Calculated properties

At the LDA level, Y/Ta co-doped tetragonal Hf0.5Zr0.5O2 (P42/nmc) with 6.25% Y and 6.25% Ta on the cation sites (in-plane lattice fixed to the polar phase's (001) plane at -2% biaxial strain, most stable orientation of this phase, one Hf14Zr14Y2Ta2O64 special quasirandom structure) (remark: the same calculation in r2SCAN+rVV10 missed its lab check; functionals disagree widely) shows a one third of the trace of the static dielectric tensor at fixed strain of 39.2, a zero-frequency relative permittivity along the film normal at constant strain, with the tetrad axis parallel to the normal of 24.5, a lowest principal static κ at fixed strain of 24.3, an intermediate principal static dielectric constant at constant strain of 42.2 and a largest principal static εr at constant strain of 51.1.
At the LDA level, monoclinic (P21/c) HfO2 with Ca on 6.25% of the cation sites and Mo on 6.25% of the cation sites (stress-free, one quasi-random Hf28Ca2Mo2O64 cell) shows a one third of the trace of the static dielectric tensor at fixed strain of 19.2, a lowest principal static κ at fixed strain of 15.5, an intermediate principal static dielectric constant at constant strain of 20.2 and a largest principal static εr at constant strain of 21.8.